When TaScO$_{4}$ (Cmc2$_{1}$) is calculated with revPBE (remark: doubtful: it includes the strain energy of another functional's geometry), the formation energy per atom is -2.89 eV/atom.

When the (10$\bar{1}$0) surface plane of NbHf$_{2}$N$_{3}$ (P$\bar{3}$m1) (5.5 Å thick film) is calculated with DFT (PBE), the vacuum work function is 4.11 eV.

We ran WC on the (010) surface plane of Al$_{3}$Ga$_{2}$InAs$_{6}$ (Cm) (6.1 Å thick film) (remark: doubtful: it includes the strain energy of another functional's geometry) and found that its surface energy per unit area is 0.79 J m⁻².

We ran DFT (PBE) on the (111) surface plane of diamond-cubic Ge (H-capped slab of thickness 16.4 Å) and found that its conduction band minimum below the vacuum level is 4.07 eV.

When the (100) surface plane of NbVO$_{4}$ (P$\bar{4}$2$_{1}$m) (4.7 Å thick film) is calculated with DFT (PBE), the mean nearest-neighbor separation is 1.867 Å, the film thickness t from the outermost nuclear positions is 4.500 Å and the separation of the closest pair of atoms is 1.835 Å.

We ran DFT (r2SCAN) on Ni$_{2}$RuSi$_{6}$ (I4/mmm) and found that its calculated bandgap is 0.00 eV.

We ran DFT (PBEsol) on SnCdAs$_{2}$ (R$\bar{3}$m) and found that its density of states within about 0.2 eV of the Fermi energy is 0.540 states/eV per atom and its avg. Fermi velocity v$_{F}$ is 7.977 10⁵ m/s.

When HfGeSi$_{2}$O$_{8}$ (P2$_{1}$) is calculated with DFT (PBEsol), the volume per atom is 18.0 Å3/atom.

When a neutral interstitial C atom in ordered W$_{0.25}$Mo$_{0.75}$N (P$\bar{3}$m1) (calculated in a cell of 32 atoms) is calculated with DFT (PBEsol), the maximum host-atom displacement is 0.566 Å.

We ran hybrid DFT (HSE06) on the (11$\bar{2}$0) surface plane of InScYN$_{3}$ (P3m1) (6.7 Å thick film) and found that its calculated minimum direct band gap is 1.798 eV.

When the (10$\bar{1}$0) surface plane of CdPbTe$_{2}$ (R$\bar{3}$m) (5.2 Å thick film) is calculated with MACE-MPA-0 (machine-learned potential), the surface energy per unit area is 0.18 J m⁻².

We ran PBE+D3(BJ) on substitutional Bi on the Se site (next to 3 Nb) in NbWS$_{2}$Se$_{2}$ (P3m1) (25% Bi doping) and found that its density of states within about 0.4 eV of the Fermi energy is 0.314 states/eV per atom.